Calculated properties

crystal  symmetry  method  ε″ (interband, 3 eV)  ε″ (interband, 5 eV)
Y2GaAl  Fm-3m  DFT (r2SCAN)  15  5.7